[DFT-r2SCAN] KTaO3 (space group Fd-3m, no. 227): misfit strain for the best symmetry-preserving match to GaN(0001) = 14.9 %, minimum matching area on GaN(0001) within 2% lattice mismatch = 140 Å², misfit strain for the best simple symmetry-preserving match to GaN(0001) = 14.9 %, epitaxial strain on GaN(0001) (best simple match) = 14.9 %
[DFT-r2SCAN] NH4NaLi2Lu3Be2F17 (space group R3, no. 146): misfit strain for the best symmetry-preserving match to GaN(0001) = 2.7 %, minimum matching area on GaN(0001) within 2% lattice mismatch = 219 Å², misfit strain for the best simple symmetry-preserving match to GaN(0001) = 2.7 %, epitaxial strain on GaN(0001) (best simple match) = 2.7 %
[DFT-r2SCAN] NaSi2N3 (space group P6_1, no. 169): misfit strain for the best symmetry-preserving match to GaN(0001) = 0.1 %, minimum matching area on GaN(0001) within 2% lattice mismatch = 26 Å², misfit strain for the best simple symmetry-preserving match to GaN(0001) = 0.1 %, epitaxial strain on GaN(0001) (best simple match) = 0.1 %